First-principles data

Task: estimate the r2SCAN+rVV10 result for a surface N atom (bonded to 4 Ta, and to Ta of the adsorbate; 0.4 Å above the adsorbate-free surface's top heavy atom) beside intact adsorbed Ta(NMe2)5 on distorted, bare (100) slab of cubic TaN (adsorption density 0.65 nm⁻²) (remark: the thin slab distorts; the surface is metastable, as it has a lower form; partly dissociated, with a bond stretched by over 18%).
Answer: shortest bond length N-Ta 2.18 Å, longest bond length N-Ta 2.36 Å and bond length N-Ta (to the adsorbate) 2.09 Å